With r²SCAN, we obtain for an As dangling bond (backed by three Ga) near the interface of HfO2 on GaAs(110) (1.1 Å into the GaAs from interface 2, the lower (110) face of GaAs against HfO2) (remark: one site in one model; one charge is only metastable; the same calculation in HSE06 failed its lab check on Si and SiC) an energy of the +1/0 transition level relative to the valence-band edge of GaAs of -0.87 eV and an energy of the 0/-1 transition level relative to the valence-band edge of GaAs of -0.07 eV.